Calculated properties

protolytic cleavage of a ligand from Ti(CH3)Cl3 by (CH3)2NNH2 yielding Ti(CH3N(CH3)NH)(CH3)Cl2 and HCl in the gas phase by CCSD(T)//ωB97X-D3(BJ) (remark: the same calculation in ωB97M-V missed its lab check on activation energies; its basis overbinds saddles with such heavy atoms, so the barrier is probably too low) => activation enthalpy at 298 K (from separated reactants, singlet path) 18.0 kJ/mol